Calculated properties

crystal, symmetry, system, functional, magnetic moment [μB per atom]
Hf8VMo, P2/m, 1 + 1 superlattice, BEEF-vdW, 0.2
MnCrS4, P-3m1, 2 + 2 superlattice, optB88-vdW, 0.2